With r2SCAN+U, we obtain for Ag8 Cr3 O13 (P4̄, #81) a density of 5.70 g/cm³. With r2SCAN+D4, we obtain for Br1 Lu1 Te1 (Pmmn, #59) a density of 6.33 g/cm³ and an energy above competing phases of 22 meV/atom.